diamond-cubic germanium (space group #227), defect pair of N on a lattice site and S on a lattice site (NGe–SGe), at the experimental lattice parameters, charge state +1, C_3v symmetry
functional: DFT-PBEsol
mean distance from N to 3 Ge neighbours (for the defect's N, 64-site cell, one k-point): 1.944 Å
mean distance from S to 3 Ge neighbours (for the defect's S, 64-site cell, one k-point): 2.405 Å

clean tungsten (110) surface, reaction Ru(tmm)(CO)3 → C7H5O3Ru* + H* (by C-H scission; Ru(tmm)(CO)3 = tricarbonyl(trimethylenemethane)ruthenium) at a full inhibitor layer of butanal (bound by butanal → C4H7O* + ½ H2; 4.0 per nm²), 1.48 nm² surface unit cell
functional: optB88-vdW//r²SCAN+rVV10
remark: not checked against measurements; the inhibitors move aside, over an unknown barrier
reaction energy (from the separated reactants to the adsorbed products): 1.30 eV

solution-phase reaction H2O2 + SiH2(OH)(SiH2PH2) → H2O + SiH2(OH)(OSiH2PH2) (solvent: water), non-ionized species at 1 mol·L⁻¹ in pure water, solvent not modeled explicitly
functional: ωB97M-V/C-PCM//B3LYP-D4
remark: checked against only a few measurements
Gibbs energy of reaction at 25 °C: -538.6 kJ/mol

polar orthorhombic ZrO2 (space group 29) with a cation-site Ce fraction of 6.25%, (111) film, ε_xx = ε_yy = +3%, single SQS cell (Zr30Ce2O64), lowest unconstrained switching pathway found, 32 f.u. switched
functional: DFT (LDA)
remark: not checked against measurements; its saddle is one of uniform reversal
switching barrier: 1.8 meV per formula unit

NEt3 adsorbed on hydroxylated anatase TiO2(001), with 4.7 terminal OH per nm², coverage 0.78 per nm², reacted: C6H16N (with H from the surface, unbound)
functional: HSE06-D3//r²SCAN+rVV10
remark: not checked against measurements; the real surface's reconstruction is left out; other products may be lower
reactive adsorption energy from the gas (negative if exothermic): -1.43 eV

alpha-quartz silicon(IV) oxide, Fe dopant on a Si site (FeSi), charge +1, spin 3/2, about C2 symmetry, nucleus: O with 1 Fe at 1.69 Å and 1 Si at 1.69 Å, 1.69 Å from the atom with the most spin, mean of 2 alike
functional: DFT-HSE06
isotropic ¹⁷O hyperfine coupling a: -13.2 MHz
axial ¹⁷O hyperfine coupling b (A∥ = a + 2b): 9.96 MHz
quadrupole coupling eQVzz/h of ¹⁷O: -8.31 MHz
field-gradient asymmetry η: 0.19
net spin on the atom (in its Voronoi cell): 0.030 electrons
net s spin on the atom (in its PAW sphere): 0.004 electrons

Ru in place of one Ti atom 4.0 Å below the Al-terminated Al3Ti(110) surface
functional: BEEF-vdW on rescaled rev-vdW-DF2 geometries
remark: the same calculation in rev-vdW-DF2 missed its lab check on pure metals
substitution energy (Ru taken from solid Ru, Ti returned to solid Ti): -0.25 eV

bixbyite diindium trioxide, interstitial O (O_i), μ_tot(q = +2) = 0 μB, μ_tot(q = +1) = 1 μB, q = +2 in a metastable atomic configuration
functional: DFT-r2SCAN
remark: one vibration describes it poorly; one charge would lose its carrier to a band; from an extrapolated curve; such barriers missed their lab check, and real ones can be far lower
classical capture barrier from the configuration-coordinate curves (electron capture at charge +2): 0.19 eV

elementary step PH2* → PH* + H* on the Si-terminated (011) surface of MnP-type RhSi (axes b < a < c)
functional: rev-vdW-DF2
P-H distance in the transition state (breaking bond): 1.95 Å
magnitude of the transition state's imaginary frequency (rigid slab): 334 cm-1
net Bader charge on the adsorbate in the transition state: -0.22 e
zero-point correction to the forward barrier: -0.10 eV

β1-divanadium hydride
functional: RPBE//rev-vdW-DF2
remark: not checked against measurements
harmonic free energy of formation at 200 °C (from solid V and H2 gas at 1 bar): 0.011 eV/atom
harmonic free energy of formation at 300 °C (from solid V and H2 gas at 1 bar): 0.034 eV/atom
harmonic free energy of formation at 400 °C (from solid V and H2 gas at 1 bar): 0.056 eV/atom

amorphous InGaZnO4 of low density (5.24 g/cm³), O atom (neighbours Zn at 1.97 Å (which has 4 O), Zn at 1.98 Å (4 O), In at 2.15 Å (5 O), In at 2.22 Å (6 O); 2.53 Å from the defect) at an O vacancy (charge +1; the missing O was bonded to 2 In and 1 Zn; nearest metals In at 2.0 Å, In at 2.0 Å, Zn at 2.2 Å, Zn at 3.1 Å and Ga at 3.1 Å)
functional: HSE06 on r²SCAN geometries
remark: a learned potential made the glass; this form is never the stable one in HSE06
net s spin on the atom (in its PAW sphere): 0.008 electrons
net p spin on the atom (in its PAW sphere): 0.057 electrons

near-interface Si dangling-bond defect (two Ge neighbors, one Si neighbor) in HfO2/SiO2/strained Si0.75Ge0.25(001) (lattice-matched in plane to Si), 0.6 Å into the Si0.75Ge0.25 from interface 4, the lower (001) face of Si0.75Ge0.25 against SiO2, total charge 0, reaction: Si• + HF → Si-F + H
functional: LC-ωPBE
remark: one path at one site in one model; a route with other bond changes is lower; the released atom ends up bonded, not free; not checked against measurements
energy of the transition state relative to the neutral dangling bond alone and HF in the gas: 1.85 eV

reaction Ru(tmm)(CO)3* + O* → Ru(tmm)(CO)2* + CO2* on Ru(0001), tmm: trimethylenemethane
functional: RPBE//rev-vdW-DF2
remark: this method puts whole depositions too far uphill
reaction energy (each species adsorbed separately): 0.53 eV

gaseous NiOI, name: iodooxonickel
functional: ωB97M-V//ωB97X-D3(BJ)
remark: not checked against measurements; includes a large, rough spin-orbit shift; spin-contaminated
vertical ionization energy: 9.56 eV

Si(100)-(2×1), with one OH and one H on each dimer, and every OH on the same side of the row, O atom (in C3H6O2; bonded to C, and to Si of the surface) of reacted EtCOOH (inserted into a surface Si-Si bond), coverage 0.85 per nm²
functional: r²SCAN ΔSCF on r²SCAN+rVV10 geometries
remark: other products may be lower
core-level O 1s binding energy (from the vacuum level of the adsorbate-free surface, calibrated to one measured line): 536.35 eV

hexagonal sodium thallide (NaTl) (space group #194), r2SCAN-relaxed structure
functional: LAK + Boltzmann transport with a constant mean free path
remark: the same calculation in r2SCAN missed its lab check; so anisotropic that a polycrystal's value can lie far from the mean
ordinary weak-field Hall coefficient at 295 K (negative if electron-like) (field along a): -94.9 ×10⁻¹⁰ m³/C
ordinary weak-field Hall coefficient at 295 K (negative if electron-like) (field along c): -18.6 ×10⁻¹⁰ m³/C
ordinary weak-field Hall coefficient at 295 K (negative if electron-like) (averaged over directions): -69.4 ×10⁻¹⁰ m³/C

reaction Al(CH3CH(CH2)CH3)2(CH3CH(CH3)O)* → Al(CH3CH(CH2)CH3)2* + CH3CH(CH3)O* on Al-terminated γ-TiAl(110)
functional: RPBE//rev-vdW-DF2
activation barrier from the adsorbed reactant: 0.68 eV
energy of the transition state relative to the gas-phase reactant: 0.39 eV

polar orthorhombic HfO2 (space group 29) with a cation-site Ce fraction of 6.25%, (111) film with ε_xx = ε_yy = 0% in the film plane, one Hf30Ce2O64 SQS supercell, all polar units switched together via the tetragonal phase
functional: DFT-r2SCAN
remark: the same calculation in r2SCAN+rVV10 missed its lab check; real films switch at far lower fields
intrinsic coercive field from the path's steepest slope (forward): 16.6 MV/cm
intrinsic coercive field from the path's steepest slope (backward): 16.4 MV/cm

gaseous Ni(dmamp)2, name: bis(1-dimethylamino-2-methyl-2-propoxo)nickel
functional: ωB97M-V//ωB97X-D3(BJ)
Ni 3d share of the orbital emptied by vertical ionization: 76 %
O 2p share of the orbital emptied by vertical ionization: 21 %
root-mean-square radius of the orbital emptied by vertical ionization: 1.2 Å

substitutional Sn on one Si site 2.7 Å below the Si-terminated IrSi(011) surface, crystal axes b, a, c in order of increasing length
functional: rev-vdW-DF2
remark: this method missed its lab check on pure metals
substitution energy (Sn taken from solid α-Sn, Si returned to solid Si): 1.43 eV

5-layer stack of WS2 in AbA CaC AbA CaC AcA stacking, stacking written from the bottom layer up, anion sites capitalized
functional: optB86b-vdW
remark: not checked against measurements
lattice constant (fixed at the lone layer's): 3.168 Å
interlayer binding energy (per interface): 25.18 meV/Å²
electrostatic potential step (vacuum above minus below): 57.4 mV
out-of-plane 2D polarization (positive upward): 0.508 pC/m

NH2/NH3-terminated GaN(0001) (3:1 ratio, one ligand on every top Ga), etch step *Ga + *NH2 + HF(g) → *Ga-F + NH3(g) (HF turning NH2 into NH3), surface unit cell of 1.05 nm²
functional: r²SCAN+rVV10
remark: the polar slab has an unscreened field
zero-point correction to the adsorption energy before reaction: 0.06 eV
zero-point correction to the reaction energy (from the separated reactants to the separated products): 0.01 eV

Ba-substituted perovskite SrTiO3 (1 Ba on Sr sites per 4 formula units), stress-free, space group Pm, pseudocubic axes a ≤ b ≤ c, single domain at 0 K and fixed strain
functional: r²SCAN+rVV10 with PBEsol's Born charges and ε∞
remark: this method missed its lab check; a lower form of the perovskite cell exists; seems to include a switch that may be irreversible; the cell is polar, so this may be a frozen ferroelectric's response; omits the quantum motion that keeps real SrTiO3 non-polar
permittivity between fields of ±1 MV/cm (along a): 241
polarization induced by 1 MV/cm (along a, in the stiffer sense): 12.22 μC/cm²
energy density stored at 1 MV/cm (along a, in the stiffer sense): 4.57 J/cm³
polarization induced by 1 MV/cm (along a, in the softer sense): 30.30 μC/cm²
energy density stored at 1 MV/cm (along a, in the softer sense): 4.40 J/cm³

bare AlN (10-10) substrate, surface Al atom (bonded to 3 N, and to C of the adsorbate; 0.1 Å below the adsorbate-free surface's top heavy atom) beside reacted SiMe3Cl (split into C3H9Si (on Al and N) and Cl (on Al)), adsorbed at a surface density of 1.08 × 10¹⁴ per cm²
functional: HSE06 ΔSCF on r²SCAN+rVV10 geometries
remark: its lab check passed, but had no case like this; other products may be lower
core-level Al 2p3/2 binding-energy shift (relative to the substrate's own line): 0.68 eV

Al(CH2CHCH2)(C2H5)* on Al/Ni-terminated NiAl(110)
functional: RPBE//rev-vdW-DF2
remark: the same calculation in rev-vdW-DF2 missed its lab check
formation energy (against Al(s), CH4(g) and H2(g)): 4.77 eV

OH on O/Rh(111) at an O precoverage of 9.9 atoms/nm², 1.01 nm² surface supercell
functional: RPBE//rev-vdW-DF2
remark: the same calculation in rev-vdW-DF2 missed its lab check on clean surfaces; the layer rearranges into a higher form than its reference, and a lower one may exist; the search may have missed a lower arrangement of the layer
formation energy (against H2O(g) and H2(g)): 1.42 eV
change in adsorption energy from the clean surface (positive if weaker): 0.88 eV

neutral He atom interacting with a neutral Ca atom in vacuum, lowest-energy electronic solution found, vs. two non-interacting atoms
functional: scalar-relativistic r²SCAN
remark: not checked against measurements
interaction energy (0.25 Å apart): 680.9 eV
interaction energy (0.3 Å apart): 472.1 eV
interaction energy (0.35 Å apart): 334.6 eV
interaction energy (0.4 Å apart): 241.8 eV
interaction energy (0.45 Å apart): 178.3 eV
interaction energy (0.5 Å apart): 134.3 eV

body-centered tetragonal indium metal
functional: r²SCAN with spin–orbit coupling
remark: not checked against measurements
Fermi surface area summed over both spins: 40.7 Å⁻²
mean Fermi velocity: 17.0 ×10⁵ m/s
density of states at the Fermi level: 0.399 states/(eV atom)

gas-phase NClBr fragmenting into NBr and atomic chlorine
functional: ωB97M-V//ωB97X-D3(BJ)
remark: not checked against measurements
bond dissociation energy at 0 K: 2.09 eV

the gas-phase dissociative ionization e⁻ + Nb(vinyl)F4 → Nb(vinyl)F3 + F⁺ + 2 e⁻
functional: ωB97M-V//ωB97X-D3(BJ)
remark: not checked against measurements
thermochemical threshold energy at 0 K: 22.70 eV

precursor complex for gas-phase formation of W(HCOO)(OH)Cl2 by addition of WO2Cl2 and HCHO, multiplicity = 1
functional: PW6B95-D3(BJ)//ωB97X-D3(BJ)
remark: not checked against measurements; strong spin-orbit coupling is left out
enthalpy at 298 K relative to the separated reactants: -38.1 kJ/mol

face-centered cubic platinum, Sn on a lattice site (SnPt)
functional: DFT-PBEsol
remark: this method missed its lab check
change in formation energy at a hydrostatic volume change of -1.5%: 106 meV
change in formation energy at a hydrostatic volume change of +1.5%: -104 meV
change in formation energy at -2% biaxial strain in the (111) plane: 127 meV
change in formation energy at +2% biaxial strain in the (111) plane: -87 meV
change in formation energy at -1% strain under uniaxial stress along [100]: 12 meV
change in formation energy at +1% strain under uniaxial stress along [100]: -13 meV